Task: estimate the PBE0-D3(BJ)//ωB97X-D3(BJ) result for the gas-phase reaction WCl₅ + HBr → WBrCl₄ + HCl (remark: the same calculation in ωB97M-V missed its lab check on transition metals' reaction enthalpies; strong spin-orbit coupling is left out).
Answer: reaction enthalpy at 298 K -5.9 kJ/mol

Q: What does ωB97M-V//ωB97X-D3(BJ) give for the gas-phase insertion Si(CH3)3(N(CH3)2) + GeH2 → CH3GeH2Si(CH3)2N(CH3)CH3?
A: The reaction enthalpy at 298 K is -141.6 kJ/mol, the Gibbs energy of reaction at 100 °C and 1 bar is -84.7 kJ/mol, the Gibbs energy of reaction at 200 °C and 1 bar is -68.7 kJ/mol, the Gibbs energy of reaction at 300 °C and 1 bar is -52.8 kJ/mol and the Gibbs energy of reaction at 400 °C and 1 bar is -36.9 kJ/mol.

Task: estimate the PW6B95-D3(BJ)//ωB97X-D3(BJ) result for the gas-phase ligand exchange VCl4 + Al(N(CH3)2)3 → V(N(CH3)2)Cl3 + Al(N(CH3)2)2Cl (remark: not checked against measurements).
Answer: reaction enthalpy at 298 K -95.3 kJ/mol

Q: What does PBE0-D3(BJ)//ωB97X-D3(BJ) give for the gas-phase oxidative addition RhCp(CO) + HBr → RhHCpBr(CO) (remark: the same calculation in ωB97M-V missed its lab check on transition metals' reaction enthalpies)?
A: The reaction enthalpy at 298 K is -186.5 kJ/mol.

Q: What does r2SCAN-D4//ωB97X-D3(BJ) give for the gas-phase ligand exchange TaH3Cp2 + SiH2Cl2 → TaH2Cp2Cl + SiH3Cl (remark: not checked against measurements)?
A: The reaction enthalpy at 298 K is 10.5 kJ/mol.

Q: What does PW6B95-D3(BJ)//ωB97X-D3(BJ) give for gas-phase ligand exchange between In(C₂H₅)Cl₂ and Zn(C₂H₅)₂ to form In(C₂H₅)₂Cl and Zn(C₂H₅)Cl (remark: not checked against measurements)?
A: The reaction enthalpy at 298 K is -35.5 kJ/mol.

Q: What does r2SCAN-D4//ωB97X-D3(BJ) give for the protonolysis channel of the gas-phase Al(CH₃)₃ + (CH₃)₂NNH₂ reaction leading to Al(CH₃N(CH₃)NH)(CH₃)₂ + CH₄?
A: The reaction enthalpy at 298 K is -113.3 kJ/mol.

Task: estimate the r2SCAN-D4//ωB97X-D3(BJ) result for the protonolysis channel of the gas-phase NbBr₅ + (CH₃)₂NNH₂ reaction leading to Nb(CH₃N(CH₃)NH)Br₄ + HBr (remark: the same calculation in ωB97M-V missed its lab check on transition metals' reaction enthalpies).
Answer: reaction enthalpy at 298 K -27.6 kJ/mol

Task: estimate the r2SCAN-D4//ωB97X-D3(BJ) result for gas-phase ligand exchange between SiH₂I₂ and SiF₄ to form SiHFI₂ and SiHF₃ (remark: not checked against measurements).
Answer: reaction enthalpy at 298 K 13.2 kJ/mol

Q: What does PBE0-D3(BJ)//ωB97X-D3(BJ) give for the gas-phase reaction RuO(OH)₂F₂ + H₂O → RuO(OH)₃F + HF (remark: the same calculation in ωB97M-V missed its lab check on transition metals' reaction enthalpies)?
A: The reaction enthalpy at 298 K is -21.7 kJ/mol.

Q: What does PBE0-D3(BJ)//ωB97X-D3(BJ) give for the gas-phase addition reaction between Ta((CH₃)₃CN)(N(CH₃)₂)3 and HCl that gives Ta((CH₃)₃CNH)(N(CH₃)₂)3Cl (remark: not checked against measurements)?
A: The reaction enthalpy at 298 K is -146.3 kJ/mol.

Q: What does PW6B95-D3(BJ)//ωB97X-D3(BJ) give for gas-phase ligand exchange between HfH₂(CH₃O)₂ and SiH₄ to form HfH₃(CH₃O) and SiH₃OCH₃ (remark: not checked against measurements)?
A: The reaction enthalpy at 298 K is 124.1 kJ/mol.

Task: estimate the PBE0-D3(BJ)//ωB97X-D3(BJ) (ωB97X-V for some structures) result for Ni(CO)₃ + N₂H₄ → Ni(NH₂)₂(CO)₃ (gas phase, oxidative addition) (remark: the same calculation in ωB97M-V missed its lab check on transition metals' reaction enthalpies; a species has a lower, rearranged form; a species is a high-lying triplet, not what would really form).
Answer: reaction enthalpy at 298 K 112.7 kJ/mol

Task: estimate the CCSD(T)//ωB97X-D3(BJ) result for the insertion InCl₃(g) + SiHCl(g) → In(SiHCl₂)Cl₂(g).
Answer: reaction enthalpy at 298 K -208.4 kJ/mol

Task: estimate the PBE0-D3(BJ)//ωB97X-D3(BJ) result for gas-phase ligand exchange between VOCl₃ and SiH(CH₃)₃ to form VH(O)Cl₂ and SiCl(CH₃)₃ (remark: not checked against measurements).
Answer: reaction enthalpy at 298 K 20.6 kJ/mol

Task: estimate the PBE0-D3(BJ)//ωB97X-D3(BJ) result for gas-phase ligand exchange between WH₂Cl₄ and AlH₃ to form WH₃Cl₃ and AlH₂Cl (remark: not checked against measurements).
Answer: reaction enthalpy at 298 K -122.5 kJ/mol